Q: What does TASK give for interstitial O near the interface of amorphous SiO2 on amorphous InGaZnO4 (2.9 Å into the amorphous InGaZnO4 from interface 2, bonded to 2 O + 1 Zn at charge +2, bonded to 1 In + 1 Si + 2 Zn at charge -2) (remark: one site in one model; the glass itself may hold the carrier; its depth differs with its charge; the same calculation in HSE06 missed its lab check)?
A: The +1/0 CTL referenced to the VBM of amorphous InGaZnO4 is 0.24 eV.